DFT results

formula & space group & theory & result \\
\hline
HgZn₇S₆Se₂ & P3m1 & PBEsol & minimum optical phonon frequency ω_min at the Γ point (imaginary modes negative) 22.87 cm^-1 \\
Co₂SbAsS₂ & P2₁ & r2SCAN+rVV10 & directional harmonic mean hole mass ⟨1/mh*⟩⁻¹ 0.528 mₑ; energy relative to the composition-weighted average of CoAsS and CoSbS in their Pca21 forms 23.95 meV per atom \\
La₆As₂SbP₃ & C2/m & MACE-MPA-0 (machine-learned potential) & ΔEf -1.52 eV/atom \\
K₄H₃F & I4/mmm & PET-MAD-S 1.6 (machine-learned potential) & ΔEf -0.96 eV/atom \\